Calculated properties

Calculations on In4AlP5 (R3m) with PET-OMat-S (machine-learned potential) yield a polycrystalline shear modulus in the Voigt-Reuss-Hill approximation of 33.44 GPa, a VRH Young's modulus of 85.05 GPa, a single-crystal elastic constant C11 of 112.4 GPa, a single-crystal elastic constant C12 of 40.08 GPa, a single-crystal elastic constant C13 of 32.34 GPa and a single-crystal elastic constant C33 of 125.0 GPa.
With PBEsol, we obtain for Ga3In2AsN4 (P1) a polycrystalline shear modulus in the Voigt-Reuss-Hill approximation of 64.11 GPa, a VRH Young's modulus of 165.7 GPa, a max. Γ phonon freq. (computed cell) of 591.6 cm^-1, an alloy formation enthalpy from the C2 parent compounds In2Ga3As5 and In2Ga3N5 of 114.4 meV atom⁻¹, a Hill-averaged Poisson ratio of 0.292 and an empirical Vickers hardness estimate of 9.681 GPa.
With MACE-MPA-0 (machine-learned potential), we obtain for ordered HgS0.5Se0.5 (Pmn21) a polycrystalline shear modulus in the Voigt-Reuss-Hill approximation of 13.11 GPa, a VRH Young's modulus of 35.69 GPa, a Hill-averaged Poisson ratio of 0.361, a polycrystalline longitudinal elastic wave velocity vl of 2.871 km s⁻¹, an aggregate shear-wave velocity VS of 1.338 km s⁻¹ and a θD from elastic constants of 145.9 K.
With PBE, we obtain for Ba4Al2TaNbO12 (I4/mmm) a polycrystalline shear modulus in the Voigt-Reuss-Hill approximation of 102.3 GPa, a VRH Young's modulus of 251.2 GPa, a max. Γ phonon freq. (computed cell) of 840.8 cm^-1 and an alloy formation enthalpy from the P4/mmm parent compounds Ba2AlTaO6 and Ba2AlNbO6 of 0.072 meV atom⁻¹.
With PET-OMat-S (machine-learned potential), we obtain for Pt3PdS3Te (Pm) a polycrystalline shear modulus in the Voigt-Reuss-Hill approximation of 21.06 GPa and a VRH Young's modulus of 59.02 GPa.
Calculations on Cd2AsCl (R3m) with PBEsol (remark: doubtful) yield a polycrystalline shear modulus in the Voigt-Reuss-Hill approximation of 9.99 GPa, a VRH Young's modulus of 27.25 GPa, a single-crystal elastic constant C11 of 71.55 GPa, a single-crystal elastic constant C12 of 43.02 GPa, a single-crystal elastic constant C13 of 16.95 GPa and a single-crystal elastic constant C33 of 35.53 GPa.
With PBEsol, we obtain for K5NaAu2O2 (I4/mmm) a polycrystalline shear modulus in the Voigt-Reuss-Hill approximation of 13.81 GPa, a VRH Young's modulus of 34.49 GPa and a max. Γ phonon freq. (computed cell) of 343.1 cm^-1.
Calculations on NiPd (P-3m1) with MACE-MPA-0 (machine-learned potential) yield a polycrystalline shear modulus in the Voigt-Reuss-Hill approximation of 57.76 GPa, a VRH Young's modulus of 155.2 GPa, a single-crystal elastic constant C11 of 258.0 GPa, a single-crystal elastic constant C12 of 145.6 GPa, a single-crystal elastic constant C13 of 106.0 GPa and a single-crystal elastic constant C33 of 258.6 GPa.
With CHGNet 0.3.0 (machine-learned potential), we obtain for WTiAgNaO6 (R3) a polycrystalline shear modulus in the Voigt-Reuss-Hill approximation of 35.56 GPa, a VRH Young's modulus of 95.36 GPa, a single-crystal elastic constant C11 of 171.6 GPa, a single-crystal elastic constant C12 of 76.53 GPa, a single-crystal elastic constant C13 of 62.09 GPa and a single-crystal elastic constant C33 of 156.6 GPa.
With PET-OMAD-S (machine-learned potential), we obtain for B2PN (P-4m2) a polycrystalline shear modulus in the Voigt-Reuss-Hill approximation of 189.8 GPa, a VRH Young's modulus of 443.9 GPa and an alloy formation enthalpy from the F-43m parent compounds BN and BP of 535.5 meV atom⁻¹.
With PET-MAD-S 1.6 (machine-learned potential), we obtain for TiSiC2 (R3m) a polycrystalline shear modulus in the Voigt-Reuss-Hill approximation of 98.15 GPa, a VRH Young's modulus of 249.4 GPa, a single-crystal elastic constant C11 of 360.6 GPa, a single-crystal elastic constant C12 of 94.20 GPa, a single-crystal elastic constant C13 of 91.19 GPa and a single-crystal elastic constant C33 of 357.1 GPa.
Calculations on Ga2Ni5FeN2 (I4/mmm) with PET-OMat-S (machine-learned potential) yield a polycrystalline shear modulus in the Voigt-Reuss-Hill approximation of 62.70 GPa, a VRH Young's modulus of 169.7 GPa, a max. Γ phonon freq. (computed cell) of 678.0 cm^-1, an alloy formation enthalpy from the Pm-3m parent compounds Fe3GaN and Ni3GaN of -18.56 meV atom⁻¹, a Hill-averaged Poisson ratio of 0.353 and a polycrystalline longitudinal elastic wave velocity vl of 5.899 km s⁻¹.